Calculated properties

formula & system & method & remark & result \\
\hline
Sb(NMe2)3 adsorbed on α-cristobalite SiO2(101) with 4.9 single silanols per nm² & coverage 0.61 per nm², intact & r2SCAN+rVV10 & at best metastable, as a reacted form is lower in r2SCAN+rVV10 & surface deformation energy 0.36 eV; deformation energy of the adsorbate 0.29 eV; adsorbate-surface interaction energy E_int at the adsorbed geometry -1.75 eV; non-local van der Waals contribution to the adsorption energy -0.45 eV \\
sinoite (Si2N2O) & substitutional Sn on the Si site (Sn_Si), net spin 0 μB at charge 0 and 1 μB at charge -1 & HISS & one charge is never the lowest (negative U); one vibration describes it poorly; such barriers missed their lab check, and real ones can be far lower & classical electron trapping barrier from configuration-coordinate potential energy curves, defect charge 0 before capture 0.01 eV; Marcus barrier height for electron trapping at the defect with charge 0 0.01 eV; nonradiative hole capture barrier in the Marcus approximation, charge state -1 before capture 2.10 eV \\